Calculated properties

Task: estimate the PET-OMAD-S (machine-learned potential) result for hexagonal Ag1 In1 Ti1 (No. 194).
Answer: elastic constant C44 38.02 GPa, Voigt-Reuss-Hill Poisson ratio ν_VRH 0.316, longitudinal wave speed c_L in a polycrystal 4.521 km s⁻¹, transverse acoustic velocity v_T in polycrystalline form 2.347 km s⁻¹ and θ_D from the mean sound velocity 298.0 K